Simulation summary

C2H6BF4N5 (P-1) by r²SCAN+rVV10 shifted to the HSE06 gap → zero-frequency electronic refractive index 1.56, optical dielectric constant 2.43, n at 589 nm 1.58, long-wavelength birefringence 0.262, optical anisotropy Δn (589 nm) 0.280, Abbe no. 45